{"formula": "(0001)-oriented β-Si3N4 with 6.0 OH and 6.0 NH surface species per nm²", "case": "band of the torsion of OH bonded to Si (mixed with the bend of NH bonded to two Si; 3 modes per cell), 1.5 nm² supercell", "xc": "rev-vdW-DF2", "remark": "such values missed their lab check in r2SCAN+rVV10; less sure, as it couples to atoms that were held", "harmonic wavenumber (intensity-weighted mean) [cm-1]": 594}
{"formula": "SiO2 (amorphous, surface OH: 4.1 nm⁻²)", "case": "band of the bend of OH bonded to Si (the highest in wavenumber of 3 such; one mode per cell) at the reacting site after the step O-H* + SiH3(NiPr2) → O-SiH3* + HNiPr2, 1.5 nm² supercell", "xc": "r2SCAN+rVV10", "remark": "such values missed their lab check in r2SCAN+rVV10; one small patch, and a learned potential made the glass; the product may have lower forms", "harmonic wavenumber [cm-1]": 1135, "harmonic wavenumber with D in place of H [cm-1]": 848}
{"formula": "Si(001)-2×1 surface without adsorbates", "case": "band of the bend of SiH bonded to Ge and two Si (2 modes per cell) at the reacting site after the step SiH3CH3(g) → SiH2CH3* + H* (at the two atoms of one dimer (bare Si and bare Ge)), 2.4 nm² supercell", "xc": "rev-vdW-DF2", "remark": "the product may have lower forms", "harmonic wavenumber (intensity-weighted mean) [cm-1]": 591}